a-In–Ga–Zn–O with cation ratio In:Ga:Zn = 2:3:1, Zn atom (bonded to 4 O; 2.39 Å from the defect) at interstitial H (charge +1; as a hydroxyl; nearest metals Zn at 2.3 Å, Zn at 2.4 Å, Ga at 2.4 Å, Ga at 2.5 Å and In at 3.0 Å); HSE06 on r²SCAN geometries (remark: such values missed their lab check; a learned potential made the glass); quadrupole coupling C_Q of ⁶⁷Zn: 10.8 MHz
amorphous oxide of Ga and Zn in the atomic ratio 1:2, Zn atom (bonded to 5 O; to 4 O without the defect; 3.74 Å from the defect) at interstitial H (charge -1; as H on metal; nearest metals Zn at 1.6 Å, Zn at 1.7 Å, Zn at 2.0 Å, Zn at 2.7 Å and Zn at 3.4 Å); HSE06 on r²SCAN geometries (remark: such values missed their lab check; a learned potential made the glass; usually not the lowest form at this charge); quadrupole coupling C_Q of ⁶⁷Zn: 10.7 MHz
a-In–Ga–Zn–O with cation ratio In:Ga:Zn = 5:1:6, Zn atom (bonded to 5 O; 3.93 Å from the defect) at interstitial H (charge -1; as a hydroxyl; nearest metals Zn at 2.6 Å, In at 2.7 Å, Ga at 2.8 Å, Zn at 2.8 Å and In at 2.8 Å); LAK on r²SCAN geometries (remark: such values missed their lab check; a learned potential made the glass; it may ionize in a larger cell; metals trap two of the electrons, and in HSE06 such forms are almost never as stable as charge +1); quadrupole coupling C_Q of ⁶⁷Zn: -10.9 MHz
amorphous oxide of In and Zn in the atomic ratio 1:2, Zn atom (neighbours O at 1.89, 1.92, 1.99 and 2.03 Å; nearest metal Zn at 2.68 Å; 2.38 Å from the defect) at interstitial H (charge +1; as a hydroxyl; nearest metals Zn at 2.4 Å, Zn at 2.4 Å, Zn at 2.5 Å, Zn at 2.6 Å and In at 2.6 Å); r2SCAN (remark: such values missed their lab check; a learned potential made the glass); quadrupole coupling C_Q of ⁶⁷Zn: -21.7 MHz; field-gradient asymmetry η: 0.78
amorphous oxide of In and Zn in the atomic ratio 1:3, Zn atom (bonded to 4 O; 3.87 Å from the defect) at an O vacancy (charge 0; the missing O was bonded to 1 In and 3 Zn; nearest metals In at 1.7 Å, Zn at 1.8 Å, Zn at 2.1 Å, Zn at 2.5 Å and In at 3.3 Å); LAK on r²SCAN geometries (remark: such values missed their lab check; a learned potential made the glass; it may ionize in a larger cell; the sign means little, as η is near 1); quadrupole coupling C_Q of ⁶⁷Zn: 26.4 MHz
amorphous oxide of In and Zn in the atomic ratio 1:5, Zn atom (bonded to 3 O; to 4 O without the defect; 2.43 Å from the defect) at interstitial H (charge -1; as a hydroxyl; nearest metals Zn at 2.4 Å, Zn at 2.4 Å, Zn at 2.4 Å, Zn at 2.6 Å and Zn at 2.7 Å); HSE06 on r²SCAN geometries (remark: such values missed their lab check; a learned potential made the glass; metals trap two of the electrons, and in HSE06 such forms are almost never as stable as charge +1; includes a lasting rearrangement of the glass); quadrupole coupling C_Q of ⁶⁷Zn: 24.6 MHz
a-In–Ga–Zn–O with cation ratio In:Ga:Zn = 2:1:3, Zn atom (bonded to 5 O; 3.51 Å from the defect) at an O vacancy (charge 0; the missing O was bonded to 2 In and 1 Zn; nearest metals In at 1.7 Å, In at 2.2 Å, Zn at 2.4 Å, In at 3.0 Å and In at 3.1 Å); LAK on r²SCAN geometries (remark: such values missed their lab check; a learned potential made the glass); quadrupole coupling C_Q of ⁶⁷Zn: 7.3 MHz
a-In–Ga–Zn–O with cation ratio In:Ga:Zn = 1:1:2, Zn atom (neighbours O at 1.93, 1.97 and 2.01 Å; H at 1.65 Å; nearest metal Zn at 2.77 Å; 1.65 Å from the defect) at interstitial H (charge -1; as H on metal; nearest metals Zn at 1.6 Å, Ga at 1.7 Å, Ga at 3.5 Å, In at 3.5 Å and In at 3.6 Å); LAK on r²SCAN geometries (remark: such values missed their lab check; a learned potential made the glass; usually not the lowest form at this charge); quadrupole coupling C_Q of ⁶⁷Zn: 9.3 MHz; field-gradient asymmetry η: 0.43
amorphous oxide of Ga and Zn in the atomic ratio 2:1, Zn atom (with a share of the trapped electrons; neighbours O at 1.94, 2.12 and 2.13 Å; nearest metal Ga at 2.39 Å; 4.01 Å from the defect) at interstitial H (charge -1; as a hydroxyl; nearest metals Ga at 2.5 Å, Zn at 2.5 Å, Ga at 2.5 Å, Ga at 2.7 Å and Ga at 2.8 Å); LAK on r²SCAN geometries (remark: such values missed their lab check; a learned potential made the glass; metals trap two of the electrons; the sign means little, as η is near 1); quadrupole coupling C_Q of ⁶⁷Zn: -22.7 MHz; field-gradient asymmetry η: 0.96
InGaZnO4 (amorphous, quench rate = 3 K/ps), Zn atom (bonded to 5 O at 1.95 to 2.17 Å), defect-free, quenched sample 6; r2SCAN (remark: such values missed their lab check; a learned potential made the glass; the sign means little, as η is near 1); quadrupole coupling C_Q of ⁶⁷Zn: 17.6 MHz; field-gradient asymmetry η: 1
a-In–Ga–Zn–O with cation ratio In:Ga:Zn = 2:1:2, Zn atom (bonded to 5 O at 1.95 to 2.32 Å), defect-free, quenched sample 7; r2SCAN (remark: such values missed their lab check; a learned potential made the glass); quadrupole coupling C_Q of ⁶⁷Zn: -10.7 MHz; field-gradient asymmetry η: 0.43
a-In–Ga–Zn–O with cation ratio In:Ga:Zn = 3:1:2, Zn atom (with a share of the trapped electrons; neighbours O at 1.99, 2.01 and 2.08 Å; nearest metal In at 2.69 Å; 1.78 Å from the defect) at an O vacancy holding one H (charge -1; as H on metal; the missing O was bonded to 1 In and 2 Zn; nearest metals Zn at 1.8 Å, In at 1.9 Å, Zn at 1.9 Å, In at 3.1 Å and Ga at 3.5 Å); HSE06 on r²SCAN geometries (remark: such values missed their lab check; a learned potential made the glass; it may ionize in a larger cell; metals trap two of the electrons, and in HSE06 such forms are almost never as stable as charge +1); quadrupole coupling C_Q of ⁶⁷Zn: -12.9 MHz; field-gradient asymmetry η: 0.76